* monoclinic ZrO2 (P21/c), C on O's site next to F on O's site, charge 0, spin 1/2, on the O site with 4 Zr at a mean 2.21 Å and the O site with 3 Zr at a mean 2.09 Å, about C1 symmetry, nucleus: Zr with 6 O at 2.07 to 2.33 Å and 1 C at 2.20 Å, 2.2 Å from the atom with the most spin: DD-PBE0 on HSE06 geometries (remark: this charge is never the stable one; the isotropic part is numerically unsure by about 3 MHz; the isotropic part lacks core polarization) isotropic ⁹¹Zr hyperfine coupling a -5.00 MHz